Calculated properties

* TiPtS3O in Cm: DFT-r2SCAN (remark: doubtful: the cell and its end members may not have kept one structure) mixing energy relative to TiPtO₄ and TiPtS₄ in the I41md structure 63.48 meV/atom